First-principles data

4H-SiC, vanadium replacing Si complexed with Mg replacing Si, 4H polytype, q = +1, S = 1, h and k sites of the Si sublattice, near-Cs symmetry | PBEsol on HSE06 geometries (remark: such values missed their lab check; not corrected for spin contamination; values under 150 MHz may be the supercell's) | spin-spin contribution to the zero-field splitting D: 1063 MHz | unsigned ZFS E value (electron spin dipolar term only): 124 MHz